BaGePd2 in Cmcm, orthorhombic; r²SCAN; CIE L*: 74; CIELAB a*: 0.00; yellowness (b*): 6; chroma in the CIE L*a*b* colour space: 6
AsCaMgSbSr in Cmc21, orthorhombic; r²SCAN+rVV10; elastic stiffness C11: 97.1 GPa; elastic stiffness C12: 34.4 GPa; elastic stiffness C13: 20.4 GPa; elastic stiffness C22: 81.1 GPa; elastic stiffness C23: 17.6 GPa; elastic stiffness C33: 74.6 GPa
Hg2IO in C2/c, monoclinic; r²SCAN+rVV10; Pugh ratio (K/G): 4.75; longitudinal wave velocity: 2.48 km s⁻¹; transverse elastic wave velocity vt: 1.01 km s⁻¹; average speed of sound: 1.14 km s⁻¹; Debye temperature TD: 116 K; κL,min: 0.29 W m-1 K-1
Al5Ba5P in P-6m2, hexagonal; r²SCAN; formation energy from the elements: -0.47 eV/atom
Pd2Zn3 in R-3m; r²SCAN; absorptive part of the interband relative permittivity at 3 eV: 7.1; absorptive part of the interband relative permittivity at 5 eV: 7.3
GdI2LaP in P3m1, trigonal; r²SCAN+rVV10; calculated band gap: 0.00 eV
InOY3 in P1, triclinic; r²SCAN+rVV10; formation energy from the elements: -1.53 eV/atom
HfMg14Zn in Amm2, orthorhombic; r²SCAN; ρ × λ (worst axis): 27.2 ×10⁻¹⁶ Ω m²